Computed values

PBEsol gives the neutral oxygen vacancy (4-fold site) in hexagonal Y2O3 in #164 (30-atom cell, O-rich growth conditions) a defect formation energy of 6.57 eV.

PBE predicts that the neutral gallium self-interstitial in ordered GaSb0.5As0.5 in #25 (24 atoms per supercell, pure elements as reference) (remark: doubtful) has a defect formation energy of 1.55 eV.

MACE-MPA-0+D3(BJ) (machine-learned potential) gives a neutral germanium antisite on the titanium site in Mg2TiGeO6 in #146 (40 atoms per supercell, pure elements as reference) a defect formation energy of 3.70 eV.

PET-OMat-S (machine-learned potential) gives neutral boron at an interstitial site in PtZn2 in #225 (24-atom cell, Zn-rich growth conditions) a defect formation energy of 0.58 eV.

PBEsol gives a neutral Pd-on-P antisite in BaPd2PAs in P4/mmm (30-atom cell, from the pure elements) a defect formation energy of 0.79 eV.

r²SCAN gives the neutral silicon vacancy in NbSi2 in #153 (27-atom cell, Nb-rich growth conditions) (remark: doubtful: it includes the strain energy of another functional's geometry) a defect formation energy of 1.75 eV.

r²SCAN predicts that the neutral germanium vacancy (next to 1 Ge and 3 Sn) in SnGeSi in #156 (36 atoms per supercell, pure elements as reference) (remark: doubtful: it includes the strain energy of another functional's geometry) has a defect formation energy of 1.80 eV.

LDA predicts that the neutral arsenic vacancy (next to 1 Ga and 3 In) in ordered In0.5Ga0.25Al0.25As in #160 (32 atoms per supercell, pure elements as reference) (remark: doubtful) has a defect formation energy of 2.25 eV.

PET-MAD-S 1.6 (machine-learned potential) gives a neutral tantalum antisite on the niobium site in ordered Ta0.5Nb0.5C in #123 (32 atoms per supercell, pure elements as reference) a defect formation energy of -0.09 eV.

LDA predicts that neutral hydrogen at an interstitial site in ZnAl2O4 spinel (28 atoms per supercell, pure elements as reference) (remark: doubtful: it includes the strain energy of another functional's geometry) has a defect formation energy of 2.41 eV.

r²SCAN gives the neutral neodymium vacancy in rock-salt NdS (32-atom cell, S-rich growth conditions) (remark: doubtful: it includes the strain energy of another functional's geometry) a defect formation energy of -1.37 eV.

PBEsol gives a neutral C vacancy (site 4 of 6) in SnSi5C6 in P3m1 (48-atom cell, from the pure elements) a defect formation energy of 3.60 eV.

PBE gives a neutral Hf-on-Ge antisite (site 2 of 2) in HfZrGe2O8 in C2 (24-atom cell, from the pure elements) (remark: doubtful: it relaxed to a cell whose proportions differ from the given one's by over 8%) a defect formation energy of -5.10 eV.

PBEsol gives a neutral niobium antisite on the vanadium site in Nb2VTiN4 in #164 (32 atoms per supercell, pure elements as reference) a defect formation energy of 0.13 eV.

PBE+D3 predicts that the neutral chlorine vacancy (next to 6 K) in ordered Cs0.25K0.75Cl in #221 (32 atoms per supercell, pure elements as reference) has a defect formation energy of 4.86 eV.

r²SCAN gives the neutral boron vacancy in InBPSb in #160 (28 atoms per supercell, pure elements as reference) a defect formation energy of 1.01 eV.

PET-OMat-S+D3(BJ) (machine-learned potential) gives the neutral sulfur vacancy in WSSe in #164 (24 atoms per supercell, pure elements as reference) a defect formation energy of 3.84 eV.

LDA predicts that a neutral arsenic antisite on the thallium site (next to 1 As and 3 P) in Tl3Al3P3SbAs2 in #157 (36 atoms per supercell, pure elements as reference) (remark: doubtful: it includes the strain energy of another functional's geometry) has a defect formation energy of 0.73 eV.

PBEsol predicts that the neutral strontium vacancy in SrGaAl in #187 (24 atoms per supercell, pure elements as reference) has a defect formation energy of 3.33 eV.

SevenNet-0 (machine-learned potential) predicts that a neutral Ga vacancy in ScCu2GaO4 in P-3m1 (32-atom cell, from the pure elements) has a defect formation energy of 5.97 eV.

SCAN predicts that the neutral oxygen vacancy (next to 3 Ga) in AlGaMgO4 in #160 (28 atoms per supercell, pure elements as reference) (remark: doubtful: it includes the strain energy of another functional's geometry) has a defect formation energy of 3.91 eV.

rVV10 gives a neutral selenium antisite on the germanium site (site 2 of 2) in ordered GeSb2Se0.5Te3.5 in #1 (28 atoms per supercell, pure elements as reference) (remark: doubtful) a defect formation energy of 0.85 eV.

PBEsol gives neutral lithium at an interstitial site in Al3NP2 in #156 (24 atoms per supercell, pure elements as reference) a defect formation energy of -0.33 eV.

PBE predicts that a neutral Sc interstitial in ScInGa2O6 in P-3m1 (30-atom cell, from the pure elements) (remark: doubtful: it includes the strain energy of another functional's geometry) has a defect formation energy of 4.13 eV.